Task: estimate the HSE result for LiGeBO4 in I-4.
Answer: formation energy per atom -2.2 eV atom⁻¹

Task: estimate the HSE result for Ba2Pb in Pnma.
Answer: formation energy per atom -0.7 eV atom⁻¹
In the lab, it shows a formation enthalpy of -201 kJ/mol.